formula  symmetry  case  method  remark  result
(112̄0)-oriented AgCuAl₄ surface  P3m1  7.1 Å slab  r2SCAN+rVV10  doubtful  density of states within about 0.2 eV of the Fermi level 0.337 states/eV per atom
TmAu₂  I4/mmm  -  TASK  -  density of states within about 0.2 eV of the Fermi level 1.802 states/eV per atom; mean Fermi velocity 1.396 10⁵ m/s; spin polarisation near the Fermi level -83.18 %; largest spin moment on one atom 1.553 μB
(010)-oriented Ti₁₃Ni₂ surface  P1̄  12.8 Å slab  HISS  -  density of states within about 0.2 eV of the Fermi level 0.499 states/eV per atom
simple cubic Po  -  -  DFT-r2SCAN  -  density of states within about 0.2 eV of the Fermi level 0.557 states/eV per atom; mean Fermi velocity 16.95 10⁵ m/s
YNiSiN  -  film, in (100) orientation,, slab thickness of about 7 Å, surface indexed in the ordered cell  DFT (LDA)  -  density of states within about 0.2 eV of the Fermi level 0.543 states/eV per atom
(110)-oriented V₃AsN surface  Cmcm  11.7 Å slab  DFT-HSE06  doubtful: the cells may differ in a second way, such as a distortion that only some of them made, so their differences needn't come from the stated change  density of states within about 0.2 eV of the Fermi level 0.377 states/eV per atom
CaMgPd  -  film, in (100) orientation,, ≈14-Å-thick layer  DFT-r2SCAN  -  density of states within about 0.2 eV of the Fermi level 0.389 states/eV per atom
Ti2Sn  -  (10-10) film, about 8 Å thick  DFT-r2SCAN  -  density of states within about 0.2 eV of the Fermi level 1.038 states/eV per atom
La₂RuPd  Fm3̄m  -  r2SCAN-L  -  density of states within about 0.2 eV of the Fermi level 0.598 states/eV per atom; mean Fermi velocity 3.634 10⁵ m/s
(100)-oriented UPS surface  P4/nmm  14.8 Å slab  LDA+SOC  -  density of states within about 0.2 eV of the Fermi level 1.828 states/eV per atom; largest spin moment on one atom 1.398 μB; largest orbital moment on one atom, in size 1.757 μB
Mg₂Rh  -  film, in (110) orientation,, ~11 Å thick, outermost Mg replaced by In  DFT (LDA)  -  density of states within about 0.2 eV of the Fermi level 0.507 states/eV per atom
(010)-oriented TiWNi₂Si₂ surface  P2₁/m  7.2 Å slab  DFT-HSE06  -  density of states within about 0.2 eV of the Fermi level 0.505 states/eV per atom
(100)-oriented LaNi₂SnP surface  P4/nmm  4.3 Å slab  DFT-HSE06  doubtful  density of states within about 0.2 eV of the Fermi level 0.551 states/eV per atom
(001)-oriented CoPd₂ surface  I4/mmm  16.6 Å slab  DFT-PBEsol  -  density of states within about 0.2 eV of the Fermi level 1.027 states/eV per atom; spin polarisation near the Fermi level -66.34 %; largest spin moment on one atom 2.063 μB
YMnNiGe2  I-4m2  (100) surface, 8.0 Å film  DFT-r2SCAN  -  density of states within about 0.2 eV of the Fermi level 0.504 states/eV per atom; spin polarisation near the Fermi level 36.81 %; largest spin moment on one atom 4.015 μB
(001)-oriented SrAg₂AlSe₄ surface  I222  3.9 Å slab  DFT-r2SCAN  -  density of states within about 0.2 eV of the Fermi level 0.700 states/eV per atom
(100)-oriented SrPdP surface  I4₁md  8.4 Å slab  DFT-HSE06  -  density of states within about 0.2 eV of the Fermi level 0.509 states/eV per atom
NbS2  R3m  sheet, 1 layer  TM  -  density of states within about 0.2 eV of the Fermi level 0.635 states/eV per atom
(101)-oriented IrRh₄In₅ surface  P4/mmm  12.2 Å slab  DFT-HSE06  -  density of states within about 0.2 eV of the Fermi level 0.352 states/eV per atom
MnPtCuAl  F-43m  -  DFT-PBEsol  -  density of states within about 0.2 eV of the Fermi level 0.486 states/eV per atom; mean Fermi velocity 5.478 10⁵ m/s; spin polarisation near the Fermi level -26.48 %; shear modulus (Hill average) 36.06 GPa; Young's modulus (Hill average) 100.9 GPa; elastic constant C11 171.8 GPa
(010)-oriented Ag₇Zn₂Ga₂ surface  Imm2  17.6 Å slab  DFT-PBEsol  -  density of states within about 0.2 eV of the Fermi level 0.288 states/eV per atom
RhIn₂  -  film, in (101̄0) orientation,, ~13 Å thick, outermost In replaced by Mg  DFT-PBEsol  -  density of states within about 0.2 eV of the Fermi level 0.474 states/eV per atom
Zr2TiAl  Fm-3m  -  DFT-HSE06  -  density of states within about 0.2 eV of the Fermi level 0.552 states/eV per atom; spin polarisation near the Fermi level -42.59 %; largest spin moment on one atom 1.875 μB
(001)-oriented LaPb surface  I4₁/amd  11.0 Å slab  r2SCAN+SOC  -  density of states within about 0.2 eV of the Fermi level 0.705 states/eV per atom
(110)-oriented Ti₄NbRu₅ surface  P4/mmm  4.3 Å slab  r2SCAN+SOC  -  density of states within about 0.2 eV of the Fermi level 0.654 states/eV per atom
(100)-oriented Hf₃CoGe₂ surface  Pnma  15.8 Å slab  r2SCAN+rVV10  -  density of states within about 0.2 eV of the Fermi level 0.630 states/eV per atom
(101)-oriented Ba₂CaCu₂ZnO₆ surface  P4/mmm  3.7 Å slab  DFT-HSE06  -  density of states within about 0.2 eV of the Fermi level 0.241 states/eV per atom
(112̄0)-oriented ZrMo₂SiC₄ surface  P3m1  6.8 Å slab  DFT-PBEsol  -  density of states within about 0.2 eV of the Fermi level 0.368 states/eV per atom
CrB-type HfAl  -  -  vdW-DF-cx  -  density of states within about 0.2 eV of the Fermi level 0.587 states/eV per atom; mean Fermi velocity 4.610 10⁵ m/s
(110)-oriented MgRhNiIn surface  F4̄3m  8.8 Å slab  r2SCAN+rVV10  -  density of states within about 0.2 eV of the Fermi level 0.495 states/eV per atom
(110)-oriented MnFe₂B surface  I4̄  11.8 Å slab  DFT-r2SCAN  -  density of states within about 0.2 eV of the Fermi level 0.600 states/eV per atom; spin polarisation near the Fermi level -18.90 %; largest spin moment on one atom 3.675 μB
(101̄0)-oriented ScPdGa surface  P6̄2m  18.9 Å slab  DFT-PBEsol  -  density of states within about 0.2 eV of the Fermi level 0.701 states/eV per atom